| Crystal | Space group | Theory | Heat of formation [eV/atom] |
|---|---|---|---|
| MgMnInTe3 | P3m1 | r²SCAN+rVV10 | -0.63 |
| CsNa5Te3 | P-3m1 | r²SCAN+rVV10 | -1.09 |
| Hf3N4 | P63/m | DFT-PBE | -1.47 |
| Zr5Ta3C8 | R-3m | DFT-PBE | -0.80 |